Computed values

With r²SCAN, we obtain for an O vacancy with 2 N in place of 2 O beside it near the interface of amorphous Al2O3 on bixbyite In2O3(001) (0.0 Å past interface 1 into the bixbyite In2O3) (remark: one site in one model; one charge is only metastable; the defect moves or rebonds away from this site; includes a wider rearrangement of the stack; the same calculation in HSE06 missed its lab check) a transition level above valence band of bixbyite In2O3 (+3/0) of 2.11 eV and a transition level above valence band of bixbyite In2O3 (+2/+1) of 3.05 eV.